Computed values

one adsorbed Nb atom on an Ta(110) substrate | r2SCAN+rVV10 (remark: functionals disagree on its spin) | shortest adatom–Ta bond length at the global-minimum site: 2.58 Å | had at the global-minimum site (zero at the clean surface's outermost atom): 1.87 Å | Bader charge in the ground-state adsorption site: -0.07 e | size of the adatom's Hirshfeld spin moment at its lowest-energy binding site: 1.18 Bohr magnetons
hydrogen-passivated Si(100)-2×1 surface with a single H on every dimer atom, Co atom (in C2HCoO2; bonded to H and 2 C, and to 3 Si of the surface) of the adsorbed product of the step Si-H* + CoCp(CO)2 → Si-Co(CO)2* + CpH, adsorbate coverage of 0.85 per nm² | PBEsol ΔSCF on r2SCAN+rVV10 geometries (remark: its lab check passed, but had no case like this; its calibration, in a metal, may not carry over; the product may have lower forms; less sure for a transition metal in a compound) | BE(Co 2p3/2) relative to E_vac of the surface prior to adsorption (single-line experimental calibration): 784.14 eV
beta-gallia, Na atom occupying a Ga lattice site, Ga site type: 6 × O at mean 2.00 Å, spin polarization 1 μB at q = +1 and 0 μB at q = 0 | HSE06 + one-dimensional multiphonon theory (remark: the carrier changes its orbital on the way; the host also self-traps holes; from an extrapolated curve; near or past the s-wave limit, so it only shows fast capture; such values missed their lab check badly, and real capture can be far faster) | direct multiphonon hole capture cross-section at 300 K, charge state 0: 2e-14 cm² | direct multiphonon hole capture cross-section at 150 K, charge state 0: 3.1e-14 cm² | direct multiphonon hole capture cross-section at 450 K, charge state 0: 1.4e-14 cm² | Cp (300 K, direct multiphonon capture, defect charge q = 0 before capture): 1.2e-07 cm³/s | thermal activation energy of σp near 300 K, hole capture by the defect in charge state 0: -0.02 eV
supported Pt_3 cluster on the θ-TaN(0001) surface with a complete NH layer in the next N positions, most stable structure located, not reacted with the substrate | r2SCAN+rVV10 (remark: this method missed its lab check; rests on an intact structure that is metastable against reacting with the surface; the program warned about an electronic state; the slab's magnetism may be an artefact; an idealized termination) | average adatom–adatom binding energy per atom of the cluster, isolated-adatom reference (positive = attractive): 1.40 eV | E_detach (one atom to an isolated adatom): 2.39 eV | energy per atom relative to the bulk metal: 2.71 eV | per-atom atomization energy of the supported cluster, to free atoms and the bare surface: 3.40 eV
2H-tungsten(IV) selenide (P63/mmc), Ta-H pair (Ta_W–H_i), 2H polytype, at the measured lattice, charge 0, C2v symmetry, local vibrational mode: the highest of 3 | RPBE | harmonic frequency: 1397 cm-1
interstitial hydrogen near the interface between amorphous La2O3 and the underlying amorphous HfO2, site in a-La2O3 at 1.2 Å from interface no. 1, bound to 1 O in the +1 state and to 3 La in the -1 state | HISS (remark: one site in one model; includes a wider rearrangement of the stack; the H stays a proton, with its electrons on the stack's own atoms; not converged with the cell's size; the same calculation in HSE06 missed its lab check) | effective correlation energy U_eff at charge state 0: -2.35 eV
Ir(hfac)(CO)2(ads) → Ir(CF3C(O)CC(CF3)O)(CO)2(ads) + H(ads) on Ir(111) bearing 5.6 CO per square nanometre, 1.61 nm² cell, hfac: hexafluoroacetylacetonate | harmonic transition-state theory on rev-vdW-DF2 (remark: this method missed its lab check on clean surfaces' barriers; may be too fast, as any rise to the separated fragments isn't counted) | log10 of the forward rate constant in s⁻¹ at 200 °C: 6.6 | log10 of the forward rate constant in s⁻¹ at 300 °C: 7.8 | log10 of the forward rate constant in s⁻¹ at 400 °C: 8.7 | decadic logarithm of the reactive sticking coefficient at 300 °C in the absence of blocking by the layer: 0.0
splitting of Zn(C2H5)F* into co-products ZnF* and C2H5* on the (111) face of platinum | optB88-vdW//rev-vdW-DF2 (remark: the same calculation in rev-vdW-DF2 missed its lab check; the saddle is mainly another motion than the bond's breaking) | activation energy from the adsorbed reactant: 0.19 eV | apparent activation barrier, referenced to the gas-phase reactant: -1.04 eV
polar orthorhombic hafnium dioxide (Pca21), N-Ta pair (N_O–Ta_Hf), ground-state structure at each charge state q | HSE06 hybrid DFT (remark: not checked against measurements) | relaxation volume ΔV_rel of the 0 charge state: -1.7 Å3 | dE_f/dε for biaxial strain in the (001) plane, tension positive, q = 0: 39 meV/% | ∂E_form/∂ε for [100] uniaxial loading with free lateral relaxation, tensile strain positive, charge 0: 7 meV/%
one adsorbed C atom on an Ni(100) substrate | transition-state theory on r2SCAN+rVV10 (remark: this method missed its lab check on barriers; the prefactor is assumed, and may be tenfold off) | surface-diffusion hop rate per path, lowest-barrier direction, 25 °C: 8.9e-08 s⁻¹ | surface-diffusion hop rate per path, lowest-barrier direction, 100 °C: 0.0011 s⁻¹ | surface-diffusion hop rate per path, lowest-barrier direction, 250 °C: 53 s⁻¹ | surface-diffusion hop rate per path, lowest-barrier direction, 400 °C: 23000 s⁻¹
amorphous InZnO_x (In/Zn = 2/1), Zn atom (bonded to 4 O at 1.90 to 2.05 Å), quenched structure 7, no defects | r2SCAN with semicore states (remark: such values missed their lab check; a learned potential made the glass) | ⁶⁷Zn NQCC (C_Q): 35.8 MHz
4H-SiC(000-1) surface with each topmost C atom terminated by one H atom, etch step (*Si)CH3 + *Si-H → *Si-*Si + CH4(g) (CH4 leaving, with a neighbour's H; once the site has reacted with 2 H2), 0.98 nm² surface cell | HSE06-D3(BJ)//r2SCAN+rVV10 (remark: r2SCAN+rVV10 missed its lab check on desorption; may include the relief of strain in an etched pit; on the hexagonally stacked one of this polytype's two terraces; other bonds change too) | reaction energy (products separated): -0.65 eV | desorption energy of the gas-phase product: 0.19 eV